Calculated properties

Calculations on the reaction Zr* + 4 F* + CH4(g) → Zr vacancy + ZrF3(CH3)(g) + HF(g) at a top Zr atom (originally bonded to 6 F) on β-ZrF4(100) (1.54 nm² cell) with ωB97M-V//r²SCAN+rVV10 (remark: r2SCAN+rVV10 missed its lab check on which materials etch) yield an overall reaction energy per atom removed of 5.82 eV.
With r²SCAN+rVV10, we obtain for the reaction Al* + 3 CH3COOH(g) → Al vacancy holding 3 H + Al(CH3COO)3(g) at a top Al atom (originally bonded to 3 O) on bare amorphous Al2O3 (1.11 nm² cell) (remark: this method missed its lab check on which materials etch; one patch of a glass that a learned potential made) an overall reaction energy per atom removed of -3.18 eV.
Calculations on the reaction Al* + 3 F* + 2 Ga(NMe2)3(g) → Al vacancy + AlF(NMe2)2(g) + 2 GaF(NMe2)2(g) at a top Al atom (originally bonded to 5 F) on a-AlF3 (periodic surface cell, 1.39 nm² in area) with HSE06-D3(BJ)//r²SCAN+rVV10 (remark: r2SCAN+rVV10 missed its lab check on which materials etch; one site of one small amorphous model) yield an overall reaction energy per atom removed of 4.45 eV.
With RPBE//r²SCAN+rVV10, we obtain for the reaction Hf* + 4 F* + 2 Al(CH3)3(g) → HfF2(CH3)2(g) + 2 AlF(CH3)2(g) at the added Hf atom (originally bonded to 6 F) on HfF4(100) with a single extra HfF4 formula unit (periodic surface cell, 1.52 nm² in area) (remark: r2SCAN+rVV10 missed its lab check on which materials etch) an overall reaction energy per atom removed of 0.31 eV.
With HSE06-D3(BJ)//r²SCAN+rVV10, we obtain for the reaction Hf* + 4 F* + 2 HNMe2(g) → Hf vacancy + HfF2(NMe2)2(g) + 2 HF(g) at a top Hf atom (originally bonded to 5 F and 1 O) on non-crystalline HfO2 with 6.7 F atoms per square nanometre (periodic surface cell, 1.19 nm² in area) (remark: r2SCAN+rVV10 missed its lab check on which materials etch; one patch of a glass that a learned potential made; the surface is metastable, as it has a lower form) an overall reaction energy per atom removed of 6.12 eV.
Calculations on the reaction Hf* + 4 F* + 3 HBr(g) → Hf vacancy + HfFBr3(g) + 3 HF(g) at a top Hf atom (originally bonded to 6 F) on a-HfF4 (periodic surface cell, 1.39 nm² in area) with r²SCAN+rVV10 (remark: this method missed its lab check on which materials etch; one site of one small amorphous model) yield an overall reaction energy per atom removed of 3.55 eV.
Calculations on the reaction Ga* + 3 F* + NH3(g) → Ga vacancy + GaF3(NH3)(g) at a top Ga atom (originally bonded to 5 F) on GaF3(01-12) slab at its fivefold-coordinated site (periodic surface cell, 2.01 nm² in area) with RPBE//r²SCAN+rVV10 (remark: not checked against measurements) yield an overall reaction energy per atom removed of 0.98 eV.
Calculations on the reaction Ga* + 3 F* + 2 CH3COOH(g) → Ga vacancy + GaF(CH3COO)2(g) + 2 HF(g) at a top Ga atom (originally bonded to 3 F and 2 O) on F-terminated β-Ga2O3(010) (11.6 F/nm²) (periodic surface cell, 1.37 nm² in area) with ωB97M-V//r²SCAN+rVV10 (remark: r2SCAN+rVV10 missed its lab check on which materials etch; the surface is metastable, as it has a lower form) yield an overall reaction energy per atom removed of 4.19 eV.
Calculations on the reaction In* + 3 F* + SiBr4(g) → In vacancy + InF2Br(g) + SiFBr3(g) at a top In atom (originally bonded to 3 O and 3 F) on surface-fluorinated bixbyite In2O3(111) (F coverage: 3.4 atoms/nm²) (periodic surface cell, 1.78 nm² in area) with ωB97M-V//r²SCAN+rVV10 (remark: r2SCAN+rVV10 missed its lab check on which materials etch) yield an overall reaction energy per atom removed of 5.24 eV.
Calculations on the etch reaction ZnO(s) + 2 HCl(g) + 2 pyridine(g) → ZnCl2(py)2(g) + H2O(g) (py = pyridine) of ZnO (bulk) (P63mc) with r²SCAN+rVV10 yield an overall reaction energy per atom removed of -2.07 eV.
Calculations on the etch reaction LaF3(s) + HCOOH(g) → LaF2(HCOO)(g) + HF(g) of bulk LaF3 (P-3c1) with r²SCAN+rVV10 yield an overall reaction energy per atom removed of 4.39 eV.
With HSE06-D3(BJ)//r²SCAN+rVV10, we obtain for the etch reaction SnF4(s) + 3 HCl(g) → SnFCl3(g) + 3 HF(g) of SnF4 (bulk) (I4/mmm) (remark: only r2SCAN+rVV10 has a lab check's verdict) an overall reaction energy per atom removed of 0.34 eV.
Calculations on the etch reaction 1/2 Y2O3(s) + 3 HCOOH(g) → Y(HCOO)3(g) + 1.5 H2O(g) of Y2O3 (bulk) (Ia-3) with r²SCAN+rVV10 yield an overall reaction energy per atom removed of 0.51 eV.
With ωB97M-V//r²SCAN+rVV10, we obtain for the etch reaction ZnF2(s) + 2 Hacac(g) → Zn(acac)2(g) + 2 HF(g) of bulk ZnF2 (P42/mnm) (remark: only r2SCAN+rVV10 has a lab check's verdict) an overall reaction energy per atom removed of 1.56 eV.
With ωB97M-V//r²SCAN+rVV10, we obtain for the reaction Sc* + 3 F* + 2 HCOOH(g) → Sc vacancy + ScF(HCOO)2(g) + 2 HF(g) at a top Sc atom (originally bonded to 5 F) on ScF3(100) slab at its fivefold-coordinated site (periodic surface cell, 1.62 nm² in area) (remark: r2SCAN+rVV10 missed its lab check on which materials etch; the vacancy's form may be peculiar to r2SCAN+rVV10) an overall reaction energy per atom removed of 4.98 eV.
Calculations on the reaction Mg* + 2 HCl(g) + 2 PMe3(g) → Mg vacancy holding 2 H + MgCl2(PMe3)2(g) at a top Mg atom (originally bonded to 5 O) on clean MgO(100) (periodic surface cell, 1.41 nm² in area) with RPBE//r²SCAN+rVV10 (remark: not checked against measurements) yield an overall reaction energy per atom removed of -0.68 eV.